DFT results

r2SCAN+rVV10 predicts that cubic CdS (110) on an orthorhombic BaMgF4 (010) substrate has a work of separation of 0.668 J/m², a shortest distance across of 2.38 Å and an interface dipole of 0.829 eV. r2SCAN+rVV10 gives tetragonal MnAl (201) on a cubic Na2Se (110) substrate a shortest distance across of 2.62 Å and an interface dipole of 1.81 eV. HSE06+SOC predicts that an AlGaN (Al content 18.75%)/In0.125Al0.5Ga0.375N heterostructure grown on Al0.1875Ga0.8125N(10−10) has an electron barrier from the first layer into the second of -0.0597 eV, a theoretical first layer's gap of 3.62 eV and a theoretical second layer's gap of 3.56 eV. r2SCAN+rVV10 with HSE06 band edges predicts that hexagonal CdSe (11-20)/cubic BAs (110) has a valence offset (film less substrate) of -1.10 eV and a conduction offset (film less substrate) of -1.39 eV.